GaRu2Y2 (Immm)
functional: r2SCAN meta-GGA
shear modulus: 36.3 GPa
Young's modulus: 98.7 GPa
Poisson ratio: 0.36
density: 7.47 g/cm³
hydrostatic bulk modulus: 114 GPa
universal anisotropy index: 0.85